Computed values

When the complex formed by an interstitial oxygen atom and an interstitial fluorine atom in Si (silicon) (charge 0, spin 1/2, about Cs symmetry, nucleus: F with 1 Si at 1.63 Å, part of the defect, 2.4 Å from the atom with the most spin) is calculated with PBEsol on HSE06 geometries (remark: this charge is never the stable one; in a test radical the isotropic part was over 25% off the all-electron value), the a_iso(¹⁹F) is 163 MHz and the b(¹⁹F) in A∥ = a + 2b is 26.5 MHz. When the complex formed by an interstitial hydrogen atom and an interstitial fluorine atom in monoclinic hafnium oxide (space group P2₁/c, No. 14) (charge -1, spin 1/2, about C1 symmetry, nucleus: F with 3 Hf at 2.10 to 2.49 Å and 2 O at 2.25 Å, part of the defect, 3.45 Å from the atom with the most spin) is calculated with r2SCAN on HSE06 geometries (remark: this charge is never the stable one; in a test radical the isotropic part was over 25% off the all-electron value), the a_iso(¹⁹F) is 3.56 MHz and the b(¹⁹F) in A∥ = a + 2b is 2.63 MHz. We ran DD-PBE0 on HSE06 geometries on the complex formed by a missing silicon atom and carbon-site fluorine in 4H-silicon carbide (4H polytype, charge -2, spin 1/2, on the hexagonal site of Si and the quasi-cubic site of C, about C1 symmetry, nucleus: F with 1 Si at 1.63 Å, part of the defect, 2.75 Å from the atom with the most spin) and found that its a_iso(¹⁹F) is 29.1 MHz, its b(¹⁹F) in A∥ = a + 2b is 12.6 MHz and its local spin population from Voronoi analysis is 0.012 electrons. When an interstitial fluorine atom in quartz (silica) (space group P3₂21, No. 154) (charge 0, spin 1/2, about C1 symmetry, nucleus: F with 1 Si at 1.62 Å, part of the defect, 3.64 Å from the atom with the most spin) is calculated with PBEsol on HSE06 geometries (remark: in a test radical the isotropic part was over 25% off the all-electron value), the a_iso(¹⁹F) is 0.38 MHz and the b(¹⁹F) in A∥ = a + 2b is 27.0 MHz.